Simulation summary

## Sn on In's site with added H near the interface of amorphous HfO2 on amorphous In2O3, 3.0 Å into the amorphous In2O3 from interface 1
r2SCAN meta-GGA results
remark: one site in one model; shallow levels aren't counted; includes a wider rearrangement of the stack
stable charge with the Fermi level at the VBM of amorphous In2O3: 4 e
stable charge with the Fermi level at the CBM of amorphous In2O3: 2 e